First-principles data

the reaction of Si(OH)$_3$-SiH$_3$ with H$_2$O$_2$/HCl in water (Si-Si bond oxidation, silicon cluster model) (stepwise oxidation mechanism, with 3 additional explicit waters, etchant as a preformed complex at 1 M) was studied in ωB97M-V/C-PCM//B3LYP-D4 (remark: this method missed its lab check; the change with temperature is unreliable), where its log10 of the Eyring rate per bond in s⁻¹ (80 °C, 1 mol/L of preassociated etchant) equals -1.0.
the aqueous etch step in which water breaks the Si-H bond of SiGe (modeled as the cluster Si(GeH$_3$)(OH)$_2$-H) (associative mechanism, in pure water, 3 extra water molecules treated explicitly) was studied in PBE0-D3(BJ)/SMD//B3LYP-D4 (remark: this method missed its lab check; the change with temperature is unreliable), where its log10 of the Eyring rate per bond in s⁻¹ (80 °C, in pure water) equals -1.6 and its log10 of the Eyring rate per bond in s⁻¹ (160 °C, in pure water) equals -0.5.